{"compound": "Ti4NbC4", "space_group": "C2/m", "method": "r2SCAN", "bulk modulus [GPa]": 217}